Calculated properties

gaseous V(NtBu)I3⁺, doublet, cation of: (tert-butylimido)triiodovanadium by ωB97X-D3(BJ) -> q_Hirshfeld(V) 0.28 e, net charge on the tert-butylimido ligand from Hirshfeld population analysis 0.17 e, least positive iodine partial atomic charge (Hirshfeld) 0.10 e, most positive stockholder (Hirshfeld) charge of any I atom 0.23 e, Hirshfeld spin population on the V atom -0.07, NtBu spin population (Hirshfeld) 0.03
SiF(CH₃)₃* → SiF(CH₃)₂* + CH₃* on Pt(111) by harmonic transition-state theory on RPBE//rev-vdW-DF2 -> log₁₀(k_−1/s⁻¹), reverse step, per site with θ = 1 for each reacting adsorbate, T = 300 °C -5.9, log10 of the reactive uptake coefficient per gas-surface collision at T = 300 °C -19.5